[HISS] alpha-quartz silicon(IV) oxide, Pt_i, spin-polarized, total moment 1 μB at charge state -1 and 0 μB at charge state -2, not the lowest-energy structure but a metastable one at charge state -2 (remark: one charge is never the lowest (negative U)): mass-weighted displacement ΔQ between charge states -1 and -2 = 6.38 amu^½ Å, largest atomic displacement between the -1 and -2 charge states = 0.35 Å
[scalar-relativistic LDA] Mo–Os pair (neutral atoms, isolated), lowest-energy state found, zero impact parameter, as a function of c.m. collision energy (remark: not checked against measurements; lacks spin-orbit coupling, which matters here): r_min at 1 eV = 1.611 Å, r_min at 3 eV = 1.575 Å, r_min at 10 eV = 1.490 Å, r_min at 30 eV = 1.354 Å, r_min at 100 eV = 1.151 Å
[scalar-relativistic PBE0] Kr–Lu pair (neutral atoms, isolated), ΔE = E_pair − ΣE_atom, lowest electronic state identified (remark: not checked against measurements): interaction potential at an internuclear distance of 1.4 Å = 44.42 eV, interaction potential at an internuclear distance of 1.5 Å = 30.87 eV, interaction potential at an internuclear distance of 1.6 Å = 21.59 eV, interaction potential at an internuclear distance of 1.8 Å = 10.67 eV, interaction potential at an internuclear distance of 2 Å = 5.358 eV, interaction potential at an internuclear distance of 2.2 Å = 2.752 eV
[ωB97M(2)//PBE0-D3(BJ)] the gas-phase reaction CoF2 + H2 → CoHF + HF (remark: not checked against measurements; the saddle lies below the separated products; oxidative addition wasn't searched): ΔH‡ (298 K), one step, relative to separated reactants = 97.6 kJ/mol
[r2SCAN] 4H-carborundum, Si_i, 4H phase, q = -2, Si lattice site with 4 Si–C distances of 1.88–1.89 Å (remark: leaves out electrons in basins with no nucleus): Si Bader charge averaged over 3 atoms located 3.2 Å from the center of the defect = 2.73 e, Si Bader charge averaged over 2 atoms located 3.3 Å from the center of the defect = 2.75 e, C Bader charge (one atom, 3.6 Å from the defect center) = -2.71 e, C Bader charge (one atom, 3.7 Å from the defect center) = -2.73 e, C Bader charge (one atom, 4.7 Å from the defect center) = -2.76 e
[ωB97M-V//PBE0-D3(BJ)] gas-phase reaction [Mg(NHtBu)2]2 → 2 Mg(NHtBu)2 (remark: not checked against measurements): heat of dissociation at 298 K = 257.2 kJ/mol, ΔG (298 K, 1 bar) = 189 kJ/mol, ΔG (500 K, 1 bar) = 141 kJ/mol, ΔG (700 K, 1 bar) = 94 kJ/mol
[r2SCAN] tetragonal (P42/nmc) Hf0.5Zr0.5O2 with Sr on 3.12% of the cation sites and compensating vacancies on 1.56% of the O sites, clamped to the polar phase's (001) plane at -3% biaxial strain, in its own lowest orientation, one quasi-random Zr16Hf15SrO63 cell (remark: not checked against measurements; the tetragonal cell is distorted, and is tetragonal only on average; the atoms moved further after the cell was relaxed, which leaves some stress): smallest pseudocubic lattice constant = 4.905 Å, middle pseudocubic lattice parameter = 5.119 Å, largest pseudocubic lattice parameter = 5.269 Å
[ωB97M(2)//PBE0-D3(BJ)] gas-phase reaction Bi(OMe)3 → BiH(OMe)2 + HCHO (remark: not checked against measurements): HTS − H_reactants at 298 K, single step = 177.4 kJ/mol
[transition-state theory on PBE0-D3(BJ)] gas-phase reaction BiH2(OSiMe3) → BiH + SiMe3(OH) (remark: not checked against measurements; the products need a change of spin): log10 of the HPL rate constant k∞ in s⁻¹ at 200 °C = -3.8, log10 of the HPL rate constant k∞ in s⁻¹ at 300 °C = -0.8, log10 of the HPL rate constant k∞ in s⁻¹ at 400 °C = 1.3
[PBE0-D3(BJ)//ωB97X-D3(BJ)] gaseous Ni(iPr-amd)⁻, singlet, rearranged, anion of: (N,N'-diisopropylacetamidinato)nickel (remark: lacks the spin-orbit correction): E(triplet) − E(singlet) = 0.06 eV
[r2SCAN+rVV10] Zn/Zr co-substituted wurtzite AlN with cation-site fractions of 8.33% Zn and 8.33% Zr, zero stress, single Al40Zn4Zr4N48 SQS, lowest-energy unconstrained switching path found, 48 f.u. reversed (remark: not checked against measurements): switching barrier Eb = 85.4 meV per formula unit
[rev-vdW-DF2] Sn_Si defect 2.6 Å beneath the Si-terminated MnP-type RhSi(011) surface, cell edges b₀ < a₀ < c₀: height h of Sn above the top atoms of the bare surface = -2.35 Å, Sn off-centering distance = 0.21 Å, nearest-neighbor Sn–Rh distance = 2.57 Å, nearest-neighbor Sn–Si distance = 2.84 Å, Sn Bader charge = 0.79 e, maximum host-atom displacement Δr_max = 0.47 Å
[r2SCAN+rVV10] α-Al2O3 (0001) (hydroxylated, bridging OH: 15.3 nm⁻²), O atom (in C3H8AlO2; bonded to H and Al) of the adsorbed product of the step O-AlMe(OiPr)* + H2O → O-Al(OH)(OiPr)* + CH4 (earlier: AlMe2(OiPr) monomer binds at O-H and loses Me as CH4), surface coverage 0.73 nm⁻² (remark: the product may have lower forms): r(O-H) = 0.96 Å, r(O-Al) = 1.74 Å, vertical offset Δz from the highest non-H atom of the pre-adsorption surface = 2.5 Å
[PBE0-D3(BJ)/SMD//B3LYP-D4] the aqueous cleavage of the Si-Si bond of SiH(SiH3)2-SiH3 (a cluster model of silicon) by F⁻, 3 further explicit waters, etchant at 1 mol/L, direct path with no adduct (remark: this method missed its lab check): Gibbs free energy of the reactant complex relative to the separated reactants at 25 °C = 36.9 kJ/mol, Gibbs energy of the first transition state relative to the separated reactants (Si-F forms, Si-O forms and Si-Si breaks, 25 °C) = 129.6 kJ/mol, Gibbs free energy of the intermediate (bond cleaved, new group on the central atom) relative to the separated reactants at 25 °C = 119.5 kJ/mol, ΔG of TS2 vs. separated reactants (H transfer, 25 °C) = 120.5 kJ/mol, Gibbs free energy change from the separated reactants to the product complex at 25 °C = 13.7 kJ/mol
[r2SCAN] elemental silicon (Si) (space group Fd-3m), interstitial C at the perfect screw dislocation, Burgers vector 1/2⟨110⟩, line along ⟨110⟩, core structure: glide set, reconstructed with a double period, one defect per 15.4 Å of line: shortest bond length of C at the dislocation core in the 0 charge state = 1.9 Å, net atomic charge of C at the dislocation core from Löwdin population analysis, charge state 0 = -0.84 e, distance r from the core center, most stable site, charge state 0 = 1.0 Å, excess Voronoi volume of its most stable site in the clean dislocation core, for charge state 0 = 3.2 %
[HSE06-D3(BJ)//r2SCAN+rVV10] bare anatase TiO2(101), etch step HF(g) → F (on 1 Ti) + H (on 1 O) (HF splitting its H-F bond, starting over Ti and O), 1.16 nm² cell (remark: not checked against measurements): Ea from the adsorbed state = 0.24 eV, apparent activation barrier relative to the separated reactants = -0.32 eV, transition-state energy relative to the final state, ETS − EFS = 0.76 eV
[HSE06-D3(BJ)//r2SCAN+rVV10] bare (001) surface of monoclinic ZrO2, etch step HF(g) → F (on 1 Zr) + H (on 1 O) (HF splitting its H-F bond, starting over Zr and O), simulation box with 1.07 nm² in-plane area (remark: not checked against measurements; the surface is metastable, as it has a lower form): product energy minus the sum of the isolated reactant energies = -3.05 eV
[rev-vdW-DF2] the reaction SiF2N(CH3)2* → N(CH3)2* + SiF2* on Si-terminated C49-TiSi2(021) (axes a < c < b): N-Si separation at the saddle point for the dissociating bond = 3.54 Å, magnitude of the TS imaginary frequency with the slab atoms held fixed = 37 cm⁻¹, net charge on the adsorbate at the saddle point (Bader partitioning) = -0.89 e, zero-point energy correction to the forward activation energy = -0.07 eV
[PBEsol on HSE06 geometries] magnesium monoxide (MgO) (space group Fm-3m), P_O, charge 0, spin 1/2, about D3d symmetry, nucleus: O with 6 Mg at 2.09 to 2.18 Å, 3.01 Å from the atom with the most spin, mean of 6 alike: isotropic hyperfine interaction with the oxygen-17 nucleus = -14.3 MHz, ¹⁷O dipolar hyperfine coupling T (A∥ = a_iso + 2T) = -7.58 MHz, ¹⁷O CQ = -0.43 MHz, N↑ − N↓ in the atom's Voronoi cell = 0.049 electrons
[r2SCAN+rVV10] amorphous Ta2O5 with 4.7 OH/nm², acetylacetone (enol) adsorbed, 1.27 nm² of surface per supercell (remark: one patch of a glass that a learned potential made; the slab has a lower form): minimum O(molecule)–H(surface) distance = 1.72 Å, net Bader charge of the adsorbed molecule = 0.07 e
[RPBE ΔSCF on r2SCAN+rVV10 geometries] clean (110)-oriented NiAl surface, Zn atom (in CH3Zn; bonded to C, and to 2 Ni and Al of the surface) of reacted ZnMe2 (split into CH3Zn (on Al and Ni) and CH3 (on Al and Ni)), surface coverage 1.08 nm⁻² (remark: its lab check passed, but had no case like this; its calibration, in a metal, may not carry over; other products may be lower): Zn 2p3/2 core-level binding energy (CLBE, Fermi-level reference, aligned to one measured peak) = 1021.32 eV
[r2SCAN] low-density a-InGaZnO4 (ρ = 5.24 g/cm³), Zn atom (bonded to 4 O; 3.24 Å from the defect) at an O vacancy holding one H (charge +1; as H on metal; the missing O was bonded to 2 In and 2 Zn; nearest metals In at 2.2 Å, Zn at 2.3 Å, Zn at 3.2 Å, In at 3.3 Å and Ga at 3.5 Å) (remark: not checked against measurements; a learned potential made the glass; includes a lasting rearrangement of the glass; without the cell's charged background, about 0.2 eV higher per unit of positive charge; with the core hole its sign may differ): initial-state Zn 1s core-level shift (CLS) from the mean Zn binding energy in the defect-free film = 0.22 eV, initial-state zinc 1s core-electron binding energy minus that of the same atom without the defect = 0.57 eV
[r2SCAN] molybdenum (Mo) (space group Im-3m), coherent twin interface on the (112) plane, ε∥ = +2% (biaxial, in-plane, tension positive) (remark: rough): normal displacement across the fault (positive for expansion) = 0.07 Å
[r2SCAN+rVV10] one Mo atom on free-standing monolayer 1H-MoS2 with one S vacancy in the upper face, at the transition state for passing through: out-of-plane position relative to the sheet center plane = 0.13 Å, Bader charge on the Mo atom = 0.68 e, site-projected moment of Mo (Hirshfeld scheme) = 0.00 Bohr magnetons, net spin moment = 0 Bohr magnetons, smallest Mo···Mo distance = 2.20 Å, shortest Mo–S interatomic distance = 2.38 Å
[r2SCAN+rVV10] a 3-atom Co cluster on Ru(0001), with a quarter layer of O in hcp hollows (2×2), lowest form found, unreacted with the surface (remark: this method missed its lab check; the program warned about an electronic state; the slab's magnetism may be an artefact; the reference is hcp Co, though this method puts fcc lower): formation energy per atom relative to the bulk metal = 0.88 eV
[PBEsol] Lu-doped polar orthorhombic ZrO2 (Pca2₁) with Lu on 6.25% of cation sites and charge-compensating vacancies on 1.56% of O sites, fully relaxed, single Zr30Lu2O63 SQS: direction-averaged clamped-strain static permittivity = 26.1, εa at fixed strain (static, long axis) = 22.2, static dielectric tensor component ε22 at constant strain = 28.0, low-frequency dielectric constant along [001], the polar axis, at constant strain = 28.2
[HSE06] Cl on O's site in a stack of monoclinic HfO2(010) between Pt(111) electrodes, 2.1 Å from the electrode's outer plane at interface 1, at a site bonded to 2 Hf + 1 Pt, 9.4×10¹³ per cm² (remark: one site in one model; run without spin): ΔN_Bader of the electrode due to the defect (positive for electrons gained) = 0.38, Bader partial charge of Cl = -0.62 e
[HSE06 on r2SCAN geometries] amorphous In-Zn oxide (In:Zn = 1:3), O atom (bonded to 1 In and 3 Zn at 1.97 to 2.08 Å), defect-free, quenched sample 4 (remark: such values missed their lab check; a learned potential made the glass): ¹⁷O quadrupole coupling C_Q (eQV_zz/h) = -2.23 MHz
[ωB97M-V//ωB97X-D3(BJ)] gaseous Ge2, name: digermanium: germanium 4p content of the orbital containing the added electron in the relaxed negative ion = 99 %, r.m.s. radius of the attached electron's orbital in the geometry-optimised anion = 2.1 Å
[RPBE] fcc Cu grain boundary (Σ11, asymmetric tilt, planes (995)/(-3 -3 13), rotation axis [1-10]) (remark: not checked against measurements; the work of separation may be too high; may not be converged; may depend on the cell's size): W_sep = 2.11 J m-2
[binary-encounter-Bethe (BEB) theory on Hartree-Fock orbitals with an ωB97M-V threshold] gaseous tBuBr, name: tert-butyl bromide (remark: not checked against measurements): total EI cross section (10 eV) = 0.0462 Å², total EI cross section (12 eV) = 0.759 Å², total EI cross section (15 eV) = 2.22 Å², total EI cross section (20 eV) = 5.52 Å², total EI cross section (30 eV) = 10.3 Å², total EI cross section (50 eV) = 14.1 Å²
[rev-vdW-DF2] the reaction CH3NH* → CH3* + NH* on Sc/Si-terminated ScSi(010) (axes c < a < b) (remark: not checked against measurements; the program warned about an electronic state): ΔE_rxn (species adsorbed separately) = 0.00 eV